When a shorted capacitor of wurtzite AlN (0001) between Mo(111) electrodes (8 cation planes thick, bcc Mo strained to fit the film, abrupt single-domain model) is calculated with RPBE on r²SCAN+rVV10 geometries (remark: the same calculation in HSE06 missed its lab check; an electrode reconstructed), the electron barrier (interface that the polarization points away from) is 2.42 eV, the electron barrier (interface that the polarization points toward) is 2.41 eV, the hole barrier (interface that the polarization points away from) is 1.92 eV and the hole barrier (interface that the polarization points toward) is 1.93 eV.
When the V_{O}–Li_{Zn} pair in InGaZnO₄ (P2/m) (cation-ordered cell, O site with 3 In + 1 Zn neighbours and average bond length 2.12 Å, M = 1 μB at charge 0, M = 0 μB at charge -1) is calculated with DFT-r2SCAN (remark: one charge is never the lowest (negative U); one charge would lose its carrier to a band; such energies were too low in their lab check), the vertical photoionization energy (electron release from charge -1) is 0.75 eV and the vertical emission energy if radiative (hole capture at charge -1) is 1.04 eV.
When the nitrogen-on-oxygen substitutional defect in amorphous indium-gallium-zinc oxide (In:Ga:Zn molar ratio of 1:4:1) (O site originally coordinated by three Ga (1.85, 1.90, 2.13 Å) and one Zn (2.20 Å), E_F at the CBM, referenced to ½N₂ and ½O₂) is calculated with HISS (remark: a learned potential made the glass; not checked against measurements, and a related check on crystals missed; one site in one model), the formation energy (charge -1) is 3.31 eV.
We ran rev-vdW-DF2 on CCHCHCH(C)O(ads) → CCHCHCHO(ads) + C(ads) on Ru(101̄1) and found that its C-C distance in the transition state (breaking bond) is 2.15 Å, its magnitude of the transition state's imaginary frequency (rigid slab) is 358 cm-1, its net Bader charge on the adsorbate in the transition state is -1.45 e and its zero-point correction to the forward barrier is -0.04 eV.
When erbium-doped wurtzite GaN (33.3% of cation sites) (unstressed, one Ga₃₂Er₁₆N₄₈ SQS, uniform polarity inversion across the flat-layer hexagonal state) is calculated with r²SCAN+rVV10 (remark: not checked against measurements), the switching barrier is 250.2 meV per formula unit, the energy of the reversed state relative to the start, with the dopants left in place is 1.1 meV per formula unit and the spontaneous polarization (half the charge switched along c) is 108.4 μC/cm².
We ran r²SCAN with a full core hole on an O atom (neighbours Ga at 1.84 Å (which has 4 O), Ga at 1.86 Å (4 O), In at 2.17 Å (5 O)) in non-crystalline In-Ga oxide of metal composition In:Ga = 1:1 (melt-quench model no. 3, without defects, 1 eV smearing, energy calibration from the experimental ZnO peak position) (remark: such values missed their lab check; a learned potential made the glass) and found that its onset of the O K-edge absorption (where the cross-section reaches 0.25 Mb) is 532.36 eV, its centroid of the O K-edge absorption (over 528 to 548 eV) is 538.59 eV and its peak energy of the O K-edge absorption (the only peak) is 534.4 eV.
When a freestanding [100]-oriented nanowire, 0.8 nm in diameter, of TaAs (I4₁md) (Ta₅As₅ per period, 10 atoms in total) is calculated with DFT-r2SCAN, the mean change in bond length on relaxing from the ideal cut is 0.9 % and the largest distance between nuclei across the wire is 7.8 Å.
We ran DFT-PBEsol on polar orthorhombic Hf₀.₅Zr₀.₅O₂ (S.G. 29, Pca21), 4.69% O site vacancies, uncompensated (fully relaxed, single Hf₁₆Zr₁₆O₆₁ SQS) (remark: not checked against measurements) and found that its mean static permittivity (at fixed strain) is 24.2, its mean optical permittivity is 6.09, its static permittivity along the long axis a (at fixed strain) is 21.7, its static permittivity along b (at fixed strain) is 26.3 and its static permittivity along the polar axis c (at fixed strain) is 24.5.
When GaMe3 adsorbed on GaN(0001), with NH2 on three in four of the top Ga atoms and NH3 on the rest (coverage 0.95 per nm², intact) is calculated with r²SCAN+rVV10 (remark: not checked against measurements; the slab has an unscreened polarization field), the adsorption energy (negative if bound) is -0.82 eV.
We ran HSE06-D3(BJ) on r²SCAN+rVV10 geometries on a bilayer of MoSSe (Se-Mo-S from the bottom) on MoSSe (S-Mo-Se from the bottom) sliding from AbA BcB to AbA CaC stacking (atomic planes listed from the bottom, A/B/C for anions and a/b/c for cations) (remark: not checked against measurements) and found that its change in the electrostatic potential step (vacuum above minus below) is 69.5 mV and its switchable 2D polarization (half the magnitude of the change in the vertical dipole per area) is 0.308 pC/m.
We ran rev-vdW-DF2 on Mo(CH2CHCH2)Cp(CO)2 adsorbed on Mo(110) precovered with 1.7 CH2CHCH2 per nm² (1.75 nm² cell) (remark: an adsorbed state may be short-lived) and found that its net Bader charge on the adsorbate is -2.80 e, its work function change on adsorption is -0.39 eV and its highest harmonic wavenumber of the adsorbate is 3158 cm-1.
We ran LC-ωPBE-D3(BJ)/SMD//B3LYP-D4 on Si-F cleavage by NH₃(aq) in Si(OH)₃-F (associative pathway, 3 additional explicit waters, etchant concentration 1 mol/L) (remark: this method missed its lab check) and found that its Gibbs energy of the reactant complex relative to the separated reactants (25 °C) is 15.3 kJ/mol, its Gibbs energy of the first transition state relative to the separated reactants (Si-N forms, 25 °C) is 42.1 kJ/mol, its Gibbs energy of the intermediate relative to the separated reactants (adduct, 25 °C) is 17.6 kJ/mol, its Gibbs energy of the second transition state relative to the separated reactants (Si-F breaks, 25 °C) is 70.7 kJ/mol and its Gibbs energy of the product complex relative to the separated reactants (25 °C) is 62.3 kJ/mol.